| compound | space group | functional | computed E_gap [eV] |
|---|---|---|---|
| KSeCN | Pbcm | HSE06 | 4.67 |